Simulation summary

* LiFeO2 [Pnma]: r2SCAN+U maximum local magnetic moment 3.95 Bohr magnetons, magnetization 0.00 T, ferromagnetic stabilization energy relative to the lowest competing magnetic order -125 meV per magnetic atom; vs experiment: LiFeO2 (tetragonal, I41/amd): ordered moment = 4.5 μB (for Fe, 77 K)
* Hf$_2$Fe$_3$Si [P6$_3$/mmc, no. 194]: DFT-r2SCAN maximum local magnetic moment 2.09 Bohr magnetons, magnetization 0.61 T, Fermi-level spin polarization magnitude 15 %, ferromagnetic stabilization energy relative to the lowest competing magnetic order 10 meV per magnetic atom
* Ni$_3$IrPt$_2$ [C2/m, no. 12]: DFT-r2SCAN maximum local magnetic moment 1.01 Bohr magnetons, magnetization 0.50 T, Fermi-level spin polarization magnitude 39 %, ferromagnetic stabilization energy relative to the lowest competing magnetic order 44 meV per magnetic atom
* Ti$_2$Te$_3$ [Cm, no. 8]: DFT-PBEsol (remark: the magnetic order is undecided) maximum local magnetic moment 0.55 Bohr magnetons, magnetization 0.02 T, Fermi-level spin polarization magnitude 6 %
* Co$_3$Al$_2$Si$_3$O$_{12}$ garnet: r2SCAN+U maximum local magnetic moment 2.68 Bohr magnetons, magnetization 0.00 T, ferromagnetic stabilization energy relative to the lowest competing magnetic order -1 meV per magnetic atom
* Mg$_2$FeIr$_2$ [I4/mmm, no. 139]: DFT-r2SCAN maximum local magnetic moment 3.43 Bohr magnetons, magnetization 0.00 T, Fermi-level spin polarization magnitude 0.00 %, ferromagnetic stabilization energy relative to the lowest competing magnetic order -6 meV per magnetic atom
* CeGaO₃ [#167]: DFT-HSE06 (remark: the magnetic order is undecided) maximum local magnetic moment 0.94 Bohr magnetons, magnetization 0.00 T, ferromagnetic stabilization energy relative to the lowest competing magnetic order 0.0 meV per magnetic atom
* Li31MnO8SeCl15 [Cm]: DFT-r2SCAN maximum local magnetic moment 3.92 Bohr magnetons, magnetization 0.00 T, ferromagnetic stabilization energy relative to the lowest competing magnetic order -1 meV per magnetic atom